Computed values

* Ruddlesden-Popper phase Sr$_5$Sn$_4$O$_{13}$, Cmc2_1, fully optimized at zero pressure, axes referred to the Ruddlesden-Popper aristotype, a ≤ b: LDA (remark: not checked against measurements) average bond angle at the anions bridging octahedra 156.6 °, largest departure of a unit-cell angle from 90° 0.1 °
* monoclinic Ga$_2$O$_3$, Zn-N pair ($\mathrm{Zn_{Ga}}$–$\mathrm{N_{O}}$), charge +3, spin 1/2, on the Ga site with 4 O at a mean 1.84 Å and the O site with 3 Ga at a mean 1.91 Å, about Cs symmetry, nucleus: Ga with 6 O at 1.86 to 2.25 Å, 2.62 Å from the atom with the most spin: HSE06 (remark: the sign means little, as η is near 1) nuclear quadrupole coupling constant (NQCC) of gallium-69 -35.1 MHz, quadrupole asymmetry parameter 0.97
* monoclinic HfO$_2$, S-F pair ($\mathrm{S_{O}}$–$\mathrm{F_{O}}$), charge state -1, at the O site coordinated by 3 Hf at 2.04–2.14 Å: r²SCAN atoms-in-molecules (AIM) charge of one oxygen atom 3.2 Å from the defect's center -1.33 e, average net Bader charge of 2 hafnium atoms at a distance of 3.2 Å from the defect centre 2.63 e, atoms-in-molecules (AIM) charge of one oxygen atom 3.3 Å from the defect's center -1.28 e, atoms-in-molecules (AIM) charge of one oxygen atom 3.4 Å from the defect's center -1.36 e, atoms-in-molecules (AIM) charge of one oxygen atom 3.7 Å from the defect's center -1.30 e, average net Bader charge of 2 oxygen atoms at a distance of 4.0 Å from the defect centre -1.29 e
* beta-Si$_3$N$_4$ in P6$_3$/m, no. 176, Ti-Si pair ($\mathrm{Ti_{Si}}$–$\mathrm{Si_{N}}$), charge +2, spin 3/2, on the N site with 3 Si at a mean 1.74 Å, about Cs symmetry, nucleus: Si with 3 N at 1.73 to 1.76 Å, 2.56 Å from the atom with the most spin, mean of 2 alike: PBEsol on HSE06 geometries (remark: the ground state is unsure) local spin population from Voronoi analysis 0.170 electrons
* gaseous C2HCl3, name: trichloroethylene: G0W0@ωB97X-D3(BJ)//ωB97X-D3(BJ) ionisation energy of occupied level 7, counted from the highest, degenerate levels grouped 14.9 eV, ionisation energy of occupied level 8, counted from the highest, degenerate levels grouped 16.5 eV, ionisation energy of occupied level 9, counted from the highest, degenerate levels grouped 17.2 eV, ionisation energy of occupied level 10, counted from the highest, degenerate levels grouped 19.1 eV
* amorphous InGaZnO4 (cooled at 3 K/ps), O atom (neighbours Ga at 1.83 Å (which has 4 O), Zn at 1.97 Å (5 O), In at 2.15 Å (5 O)), defect-free, quenched sample 6: r²SCAN ΔSCF (remark: not checked against measurements; a learned potential made the glass) ΔBE(O 1s) relative to the O mean in the defect-free film -0.23 eV
* Si$_2$CN$_4$ in Aea2, no. 41, Cr substituting for C: r²SCAN local magnetic moment on the Cr atom in charge state 0, within its PAW sphere 1.92 μ_B, local magnetic moment on the Cr atom in charge state -2, within its PAW sphere 1.86 μ_B, local magnetic moment on the Cr atom in charge state -3, within its PAW sphere 0.96 μ_B
* monoclinic ZrO$_2$ (P21/c) alloyed with Si and Ti at 3.12% and 3.12% of the metal sites, respectively, zero stress, one Zr$_{30}$SiTiO$_{64}$ special quasirandom structure (SQS): r²SCAN+rVV10 mean Z* of Si 3.90 e, mean Z* of Zr 5.30 e, mean Z* of Ti 5.20 e, mean Z* of O -2.63 e
* clean rutile-SnO$_2$(110) slab, surface O atom (bonded to 2 Sn, and to Mo of the adsorbate; 0.2 Å above the adsorbate-free surface's top heavy atom) beside reacted MoF6 (split into F5Mo (on O and Sn) and F (on Sn)), 0.78 nm⁻² coverage: r²SCAN on r²SCAN+rVV10 geometries (remark: other products may be lower) Bader charge on O in the ground state -1.05 e
* P impurity at the Sigma 11 (332) symmetric tilt boundary about [1-10] in fcc Cu, site of lowest segregation energy, one solute atom per 1.20 nm²: r²SCAN r$_{min}$(P–Cu) measured from the solute 2.30 Å, q$_{Bader}$ of the P solute -0.58 e, volume of the Voronoi polyhedron around the P solute 10.9 Å3
* the gas-phase dissociative electron attachment e⁻ + MnCp(CO)2(CNMe) → MnCp(CO)2 + CNMe⁻ (as loosely held pieces), CNMe: methyl isocyanide: ωB97M-V//ωB97X-D3(BJ) (remark: not checked against measurements; the double hybrid and the other functionals disagree; a ground state's spin is unsure) thermochemical threshold at 0 K 2.04 eV
* clean β-Mo$_2$N-structure W$_2$N(001), tetragonal phase, ordered monolayer of the carboxylic acid C5H10O2 (R-COOH → RCOO* + ½ H2, R = butyl): rev-vdW-DF2 (remark: this kind of calculation missed its lab check) grafting density that minimizes the energy per molecule (candidates 3.64 and 5.46) 3.64 molecules/nm²
* wet-etch step in which aqueous HF$_2$⁻ breaks the Ge-O bond of the SiGe oxide model Ge(OH)$_3$-OSiH$_3$, 4 additional explicit water molecules, 1 M etchant, associative mechanism: r²SCAN-D4/SMD//B3LYP-D4 (remark: this method missed its lab check) activation free energy at 25 °C (largest rise from the reactants or any earlier minimum) 35.1 kJ mol⁻¹, log10(k$_{Eyring}$/s⁻¹) per bond at 25 °C with 1 mol/L etchant 6.6
* the first transition state in the aqueous cleavage of the Si-N bond of Si(NHSiH3)F2-NHSiH3 (a cluster model of silicon nitride) by HF with HCl, 3 further explicit waters, etchant at 1 mol/L, its parts already together, associative path; at this point: Si-F forms and H transfer: B3LYP-D4/C-PCM interatomic distance r(Si-N) for the bond to the departing group 1.794 Å, abs(ν$_{imag}$) 85 cm^-1, length of the forming Si–F bond 2.761 Å, attack angle relative to the bond to the leaving group 69 °
* Zn on Hf's site near the interface of amorphous HfO2 on amorphous InGaZnO4, 1.3 Å into the amorphous HfO2 from interface 2, at a site bonded to 6 O: HSE06 (remark: one site in one model; includes a wider rearrangement of the stack; involves a charge at which the stack's own anions bond to each other; this method missed its lab check) (0/-2) charge transition level above the VBM of amorphous HfO$_2$ 1.63 eV, E$_C$ − E$_t$ (0/-2, a-HfO$_2$) 3.93 eV
* amorphous ternary oxide containing gallium and zinc in a mole ratio of 1 to 5, Zn atom (bonded to 4 O at 1.91 to 2.28 Å), non-defective cell, melt-quench realization 6: r²SCAN (remark: such values missed their lab check; a learned potential made the glass) zinc-67 quadrupolar coupling C_Q 29.8 MHz, η (EFG) 0.44
* the reaction CCHNH2* → CCHNH* + H* on Co/Si-terminated CoSi2(110): rev-vdW-DF2 (remark: not checked against measurements) Δ$_r$E for separately adsorbed species -0.24 eV
* C-type Y$_2$O$_3$, N-N pair ($\mathrm{N_{O}}$–$\mathrm{N_{O}}$), charge +1, spin 1/2, about C2 symmetry, nucleus: Y with 4 O at 2.25 Å and 2 N at 2.27 Å, 2.27 Å from the atom with the most spin: PBEsol on HSE06 geometries (remark: the isotropic part lacks core polarization) isotropic part of the ⁸⁹Y hyperfine tensor 4.87 MHz, ⁸⁹Y dipolar hyperfine coupling constant T (A∥ = A$_{iso}$ + 2T) -0.11 MHz
* interstitial H near the interface of Al2SiO5 on GaN(0001), 3.9 Å into the GaN from interface 1, the Ga face, (0001), of GaN against Al2SiO5, bonded to 1 N at charge +1, bonded to 3 Ga at charge -1, Fermi level at the VBM of GaN, against H2 molecules: HSE06 (remark: one site in one model; not checked against measurements) E$_f$ (q = +1) -0.76 eV
* H interstitial in amorphous In-Ge-O (In:Ge = 5:1), 155-atom cell, configuration 1: HISS + transition-state theory with r²SCAN prefactors (remark: a learned potential made the glass; the activation energy is too high, to judge by measurements on In-Ga-Zn oxides) log10(D [cm²/s]) (q = +1, T = 100 °C) -13.3, log10(D [cm²/s]) (q = +1, T = 200 °C) -10.9, log10(D [cm²/s]) (q = +1, T = 300 °C) -9.4, log10(D [cm²/s]) (q = +1, T = 400 °C) -8.3
* the gas-phase abstraction Cu(hfac)(vtms) + H → Cu(Si(CH2)(CH3)2(CHCH2))(hfac) + H2, hfac: hexafluoroacetylacetonate, vtms: vinyltrimethylsilane, SiC5H12: transition-state theory with Eckart tunneling on r²SCAN-D4//ωB97X-D3(BJ) (remark: not checked against measurements) log₁₀[k$_∞$(100 °C)/(cm³ molec⁻¹ s⁻¹)] -11.7, log₁₀[k$_∞$(200 °C)/(cm³ molec⁻¹ s⁻¹)] -11.5, log₁₀[k$_∞$(300 °C)/(cm³ molec⁻¹ s⁻¹)] -11.3, log₁₀[k$_∞$(400 °C)/(cm³ molec⁻¹ s⁻¹)] -11.2
* SiCl$_2$SiCl$_3$* → SiCl$_3$* + SiCl$_2$* on Si/Ti-terminated Ti$_5$Si$_3$(0001): optB88-vdW//rev-vdW-DF2 (remark: not checked against measurements; the program warned about an electronic state) Δ$_r$E for separately adsorbed species -2.01 eV
* AlGa$_7$As$_8$ in F-43m, no. 216, W substituting for Al, alloy with an ordered atomic arrangement: r²SCAN (remark: the spin is unsure) number of unpaired electrons per defect of charge +1 2, number of unpaired electrons per defect of charge -1 0.0, local magnetic moment on the W atom in charge state +1, within its PAW sphere 1.56 μ_B
* Ca:Hf$_{0.75}$Zr$_{0.25}$O$_2$ in the antipolar Pbca phase, 3.12 cation% Ca, with compensating V_O on 1.56% of O sites, zero stress, one Hf$_{23}$Zr$_8$CaO$_{63}$ special quasirandom structure (SQS): r²SCAN (remark: not checked against measurements) E − E_Pca2_1 -15.4 meV per formula unit
* amorphous HfSiO4, reaction Si-O + NH3 → Si-NH2 + H-O of one molecule with one Si-O bond, at one 1.59 Å bond picked for a low transition state, with the attacked Si bonded to 4 O, and the leaving O to 1 Si and 1 Hf at an angle of 117° to the bond: r²SCAN on r²SCAN+rVV10 geometries (remark: the same calculation in r2SCAN+rVV10 missed its lab check on reaction energies; a learned potential made the glass; other bonds change too; the search is unsure in glasses with a metal; the attacked bond doesn't fully break) overall reaction energy from the free gas molecule and guest-free glass to the product (negative if downhill) -0.03 eV
* reaction AlCpI2* → AlCpI* + I* on Al/Cu-terminated η2-CuAl(001) (axes b < c < a): harmonic transition-state theory on RPBE//rev-vdW-DF2 (remark: an adsorbate's ring lies on the surface, and has nearly left its metal; the barrier may be too low, as DFT didn't follow the whole path) base-10 logarithm of the forward reaction rate constant in s⁻¹ at 200 °C 13.0, base-10 logarithm of the forward reaction rate constant in s⁻¹ at 300 °C 13.1, base-10 logarithm of the forward reaction rate constant in s⁻¹ at 400 °C 13.1
* amorphous ternary oxide containing indium and gallium in a mole ratio of 1 to 5, O atom (bonded to 2 In and 1 Ga at 1.80 to 2.19 Å), non-defective cell, melt-quench realization 8: r²SCAN (remark: such values missed their lab check; a learned potential made the glass) ¹⁷O quadrupole coupling constant (C_Q) 4.20 MHz, η (EFG) 0.18
* alpha-Al2O3 in R-3c, N on O's site next to Zn on Al's site, charge 0, spin 1, about C1 symmetry, nucleus: Zn with 5 O at 1.91 to 2.22 Å and 1 N at 2.28 Å, part of the defect, 2.28 Å from the atom with the most spin: HSE06 (remark: the isotropic part lacks core polarization) ⁶⁷Zn A-tensor principal value closest to zero -5.56 MHz, principal component of A(⁶⁷Zn) with the second-largest absolute value -13.6 MHz, ⁶⁷Zn principal hyperfine coupling constant (largest in magnitude) -14.8 MHz
* Li_i point defect near the interface of a-SiO$_2$ on a-InGaZnO$_4$, 0.7 Å into the amorphous SiO2 from interface 2, bonded to 3 O at charge +1, Fermi level at the VBM of amorphous InGaZnO4, against bcc Li: HISS (remark: one site in one model; a hybrid's energy for a metal is a doubtful reference; not checked against measurements) E$_f$ (q = +1) -5.56 eV
* anatase (TiO$_2$), Y-F pair ($\mathrm{Y_{Ti}}$–$\mathrm{F_{O}}$), charge +1, spin 1/2, about C2v symmetry, nucleus: O with 2 Ti at 2.13 to 2.14 Å and 1 Y at 2.33 Å, with the most spin: r²SCAN on HSE06 geometries (remark: a lower, rearranged state exists) ¹⁷O quadrupolar coupling constant C$_Q$ -13.7 MHz, local spin population from Voronoi analysis 0.842 electrons
* Al substituting for Ti at the Σ5 (310)[001] symmetric tilt grain boundary in rock-salt TiN, one solute per 0.57 nm² of boundary area: r²SCAN (remark: not checked against measurements) ΔE$_{seg}$ for the lowest-energy segregation site, bulk TiN substitutional reference (negative = attractive) -0.04 eV
* Se at the S site of monolayer GeS in its puckered, phosphorene-type phase (free-standing): r²SCAN+rVV10 (remark: a lower bound, as the guest's own compounds aren't counted; not checked against measurements) Ge-rich formation energy for charge state q = 0, with selenium supplied from solid Se -0.14 eV, S-rich formation energy for charge state q = 0, with selenium supplied from solid Se 0.18 eV